Computed values

* m-hafnium(IV) oxide, (Al_Hf–Y_Hf) defect complex, charge -1, spin 1/2, about C1 symmetry, nucleus: Hf with 7 O at 2.02 to 2.31 Å, 2.14 Å from the atom with the most spin: PBEsol on HSE06 geometries (remark: this charge is never the stable one; the isotropic part lacks core polarization) isotropic hyperfine coupling constant of ¹⁷⁷Hf -15.2 MHz, ¹⁷⁷Hf dipolar HFC A_dip (A∥ = A_iso + 2A_dip) 0.94 MHz